First-principles data

Compound; Case; Theory; Remark; Result
bond-breaking step CH₃CH₂I* → CH₂CH₂I* + hydrogen adatom on molybdenum (110) with a preadsorbed CH₂CHCH₂ density of 2.7 nm⁻²; slab cell with a surface area of 1.12 nm²; optB88-vdW//rev-vdW-DF2; not checked against measurements; reaction energy (each species adsorbed separately) 0.09 eV
cyclo[CH₂CH₂CH₂CH₂CH₂CH₂CHCH]* → cyclo[CH₂CH₂CH₂CHCH₂CH₂CHCH]* + H* on Ru(0001); -; RPBE//rev-vdW-DF2; not checked against measurements; reaction energy (each species adsorbed separately) 0.66 eV
amorphous SiO₂ surface bearing 4.1 OH groups per nm²; "reaction O-H* + Hf(MeCp)2Me(OMe) → O-Hf(MeCp)2Me* + MeOH (Hf(MeCp)2Me(OMe) = methoxo(methyl)bis(methylcyclopentadienyl)hafnium) at a full inhibitor layer of butylphosphonic acid (bound by BuPO3H2 + OH* → PC4H10O3* + H2O; 3.4 per nm²), less one molecule per cell,, in-plane cell area 1.45 nm²"; optB88-vdW//r2SCAN+rVV10; "not checked against measurements; a spectator ligand has slipped on or left its metal; one patch of a glass that a learned potential made; the separated products may be too high; the slab has a lower form"; reaction energy (from the separated reactants to the separated products) 0.48 eV